half-Heusler LuPtSb (110) surface, slab thickness = 11.4 Å
functional: HISS
ionization potential: 3.84 eV

Ba$_4$SbTe$_2$Cl (100) surface [I4/mmm], slab thickness = 13.7 Å
functional: LDA
ionization potential: 3.53 eV

In$_2$ZrI$_6$ [R$\bar{3}$], 2D sheet, N = 4 layers
functional: HISS
ionization potential: 6.15 eV

In3AlO6 [P-6m2], (11-20) surface, 5.1 Å film
functional: LDA
ionization potential: 6.22 eV

ordered Si$_{0.5}$Ge$_{0.25}$Sn$_{0.25}$ (010) surface [Fmm2], 14.5 Å layer with hydrogen surface passivation
functional: LDA
ionization potential: 4.38 eV

geikielite (MgTiO3) [R-3], (10-11) surface, 16.7 Å film
functional: HISS
ionization potential: 7.94 eV

KN$_3$ (11$\bar{2}$0) surface [R$\bar{3}$m], slab thickness = 10.3 Å
functional: N12-SX
ionization potential: 5.48 eV

CsAsF$_4$ (100) surface [C2], slab thickness = 11.4 Å
functional: HSE06
ionization potential: 7.67 eV

KNaZnSe$_2$ (001) surface [C2/c], slab thickness = 10.8 Å
functional: HSE06
ionization potential: 5.19 eV

ScIrO$_4$ (001) surface [P2$_1$/c], slab thickness = 3.5 Å
functional: HSE06
ionization potential: 7.05 eV

HgGa2Se2, (010) film, about 9 Å thick ({11-20} on the underlying hexagonal axes)
functional: HSE06
ionization potential: 5.25 eV

Ba$_2$Sr$_2$P$_2$O (100) surface [I4/mmm], slab thickness = 9.6 Å
functional: sX-LDA
ionization potential: 2.52 eV